Computed values

LiZr4In (space group Cmmm); DFT (PBEsol); volume 21.0 Å³ per atom